Simulation summary

When FeCo4Mn (#191) (-2.4% strain applied along the [0001] axis) is calculated with DFT (PBEsol) (remark: doubtful), the average DOS within approximately ±0.2 eV of the Fermi level is 1.076 states/eV per atom, the spin polarization near E_F is -27.14 %, the highest spin moment of any atom is 2.611 μB, the energy difference ΔE with respect to the unstrained lattice is 7.797 meV/atom and the uniaxial stress (tension positive) is -9.926 GPa.
When VWIrCu (Pmmm) is calculated with hybrid DFT (HSE06), the average DOS within approximately ±0.2 eV of the Fermi level is 0.437 states/eV per atom, the average Fermi velocity is 5.752 10⁵ m/s, the Voigt–Reuss–Hill shear modulus is 116.9 GPa, the isotropic Young's modulus in the Voigt–Reuss–Hill (VRH) scheme is 307.1 GPa, the ν_H is 0.314 and the longitudinal acoustic velocity (polycrystalline average) is 5.350 km/s.
When CdN2 (P6/mmm) is calculated with AM05, the average DOS within approximately ±0.2 eV of the Fermi level is 0.254 states/eV per atom and the average Fermi velocity is 3.758 10⁵ m/s.
We ran DFT (r2SCAN) on V2CO (#123) (remark: not the ground state; doubtful) and found that its average DOS within approximately ±0.2 eV of the Fermi level is 0.594 states/eV per atom, its average Fermi velocity is 2.904 10⁵ m/s, its spin polarization near E_F is 35.12 % and its highest spin moment of any atom is 1.859 μB.
We ran HISS+SOC on SrCaPtCu (#216) (fixed SrCaPtAu cell) and found that its average DOS within approximately ±0.2 eV of the Fermi level is 0.417 states/eV per atom and its average Fermi velocity is 6.773 10⁵ m/s.
We ran DFT (r2SCAN) on BaAuZn2Sn (#107) and found that its average DOS within approximately ±0.2 eV of the Fermi level is 0.369 states/eV per atom, its ħω_p (directional average) is 4.867 eV, its in-plane Drude plasma frequency is 4.769 eV, its c-axis Drude plasma frequency is 5.059 eV, its orientation-averaged ρλ product is 16.60 10⁻¹⁶ Ω m² and its bulk resistivity × MFP, basal plane is 15.77 10⁻¹⁶ Ω m².
We ran WC on HfPtPd2 (#123) and found that its average DOS within approximately ±0.2 eV of the Fermi level is 0.203 states/eV per atom and its average Fermi velocity is 3.221 10⁵ m/s.
We ran DFT (PBEsol) on AgZnIn2 (#38) and found that its average DOS within approximately ±0.2 eV of the Fermi level is 0.313 states/eV per atom, its average Fermi velocity is 11.78 10⁵ m/s, its Voigt–Reuss–Hill shear modulus is 20.51 GPa, its isotropic Young's modulus in the Voigt–Reuss–Hill (VRH) scheme is 55.54 GPa, its ħω_p (directional average) is 8.160 eV and its orientation-averaged ρλ product is 9.861 10⁻¹⁶ Ω m².